crystal & space group & functional & remark & result \\
\hline
Na$_{2}$NdP$_{5}$O$_{15}$(10$\bar{1}$) & #9 & r2SCAN meta-GGA & perhaps lowered by a distortion & surface formation energy 0.95 J/m^2 \\
Y$_{2}$HfN$_{3}$ & #71 & r2SCAN, harmonic & - & max. phonon freq. (r2SCAN) 580 cm⁻¹; lowest phonon frequency at cell-doubling wave vectors from r2SCAN (negative values denote imaginary modes) 82 cm⁻¹; top-to-bottom frequency ratio of the lowest-lying gap in the r2SCAN phonon spectrum (set to 1 in the absence of a gap) 1.057 \\
Gd$_{7}$Pt$_{2}$Te$_{2}$ & #44 & r2SCAN meta-GGA & the magnetic order is undecided & maximum local magnetic moment 7.50 Bohr magnetons; saturation magnetisation μ_0M_s 0.00 T; abs(P(E$_{F}$)) 0.00 %; lowest energy among non-FM spin configurations, referenced to FM -2 meV per magnetic atom \\
Heusler Co$_{2}$FeGe & #225 & r2SCAN meta-GGA & - & cell volume per atom 11.6 A^3/atom \\